DFT results

Calculations on interstitial C near the interface of SiO2 on the polar faces of 4H-SiC (0.9 Å into the amorphous SiO2 from interface 1, the Si face, (0001), of 4H-SiC against SiO2, bonded to 1 C + 1 O + 1 Si at charge +2, bonded to 1 C + 2 Si at charge -2) with HSE06 (remark: one site in one model; shallow levels aren't counted; the defect moves or rebonds away from this site) yield a favored charge state with the Fermi energy at the 4H-SiC VBM of 2 e and a stable charge state for EF at the 4H-SiC conduction band minimum of -2 e.
With HISS, we obtain for a Si dangling bond (backed by three C) with N in place of the Si near the interface of Al2O3 on 4H-SiC(0001) (depth 0.9 Å in the 4H-SiC, Al2O3 on Si-face (0001), interface 1) (remark: one site in one model; shallow levels aren't counted) a favored charge state with the Fermi energy at the 4H-SiC VBM of 1 e and a stable charge state for EF at the 4H-SiC conduction band minimum of -2 e.